Computed values

Crystal	Case	Theory	Remark	Result
(110) surface of silicon with every outermost atom terminated by a single hydrogen atom	etch step (*Si)(*SiH)SiF2 + HF(g) + H2O(g) → (*SiH)SiF3 + *SiH + H2O(g) (HF breaking the Si-Si back bond, with H2O as the proton's relay; once the site has reacted with 1 HF), periodic slab with a lateral area of 1.25 nm²	RPBE//r²SCAN+rVV10	not checked against measurements	co-adsorption energy of both molecules before reaction (negative if bound) -0.39 eV; reaction energy (from the separated reactants to the separated products) -1.86 eV; reaction energy (from the separated reactants to the adsorbed products, before desorption) -1.45 eV; desorption energy of the gaseous product -0.41 eV
single-silanol-terminated (101) surface of α-cristobalite SiO2 with a hydroxyl density of 4.9 nm⁻²	etch step (*O)3Ti(OH) + HF(g) + H2O(g) → (*O)3TiF + H2O(g) + H2O(g) (HF replacing OH, with H2O as the proton's relay; Ti in place of the reacting Si atom), periodic slab with a lateral area of 1.63 nm²	HSE06-D3(BJ)//r²SCAN+rVV10 with a ωB97M-V cluster correction	not checked against measurements; a lower adsorbed state, with the proton already passed, may exist	co-adsorption energy of both molecules before reaction (negative if bound) -1.37 eV
Si0.5Ge0.5(100)(2×1) with one H per dimer atom	etch step (*Ge)2(*GeH)SiF + HF(g) + H2O(g) → (*Ge)2SiF2 + *GeH2 + H2O(g) (HF breaking the Si-Ge dimer bond, with H2O as the proton's relay), site with one Si atom initially bonded to one F (1.61 Å) and three Ge (2.38, 2.39, 2.45 Å), 1.22 nm² surface cell	rev-vdW-DF2//r²SCAN+rVV10	not checked against measurements; one random arrangement of the alloy	co-adsorption energy of both molecules before reaction (negative if bound) -0.80 eV; reaction energy (from the separated reactants to the separated products) -1.29 eV; reaction energy (from the separated reactants to the adsorbed products, before desorption) -1.47 eV; desorption energy of the gaseous product 0.18 eV
amorphous Si3N4 slab bearing 4.3 NH2 and 4.3 NH per square nanometer of surface	etch step (*N)3Si(NH2) + HF(g) + H2O(g) → (*N)2SiF(NH2) + *NH + H2O(g) (HF breaking the Si-N back bond, with H2O as the proton's relay), at the silicon atom originally bound to nitrogen at 1.72, 1.75, 1.77 and 1.77 Å, with the 1.77 Å bond being cleaved, 1.16 nm² slab model	HSE06-D3(BJ)//r²SCAN+rVV10 with a ωB97M-V cluster correction	not checked against measurements; one patch of a glass that a learned potential made; one site of one small amorphous model; the surface is metastable, as it has a lower form	co-adsorption energy of both molecules before reaction (negative if bound) -1.21 eV